{"formula": "Sr3Lu4O9", "sg": "R32", "xc": "HSE06", "heat of formation [eV atom⁻¹]": -3.33}
{"formula": "CaPd4Ga6", "sg": "P-6m2", "xc": "r2SCAN+D3(BJ)-ATM", "heat of formation [eV atom⁻¹]": -0.61}
{"formula": "Ca2MgAsSb", "sg": "Cmc2_1", "xc": "LDA", "remark": "doubtful: it includes the strain energy of another functional's geometry", "heat of formation [eV atom⁻¹]": -1.05}
{"formula": "TaPt2Ni", "sg": "Pmmn", "xc": "r²SCAN", "heat of formation [eV atom⁻¹]": -0.70}
{"formula": "RhPdAgIn", "sg": "F-43m", "xc": "r2SCAN-L", "remark": "doubtful: it includes the strain energy of another functional's geometry", "heat of formation [eV atom⁻¹]": -0.28}
{"formula": "Rh3PtAl4", "sg": "P4/mmm", "xc": "optB88-vdW", "remark": "doubtful: it includes the strain energy of another functional's geometry", "heat of formation [eV atom⁻¹]": -0.99}
{"formula": "YbNi2B2C", "sg": "I4/mmm", "xc": "HSE06", "remark": "doubtful: it includes the strain energy of another functional's geometry", "heat of formation [eV atom⁻¹]": -0.32}
{"formula": "Ag2CdHg3Al2S8", "sg": "C2", "xc": "PET-OMat-S (machine-learned potential)", "heat of formation [eV atom⁻¹]": -0.46}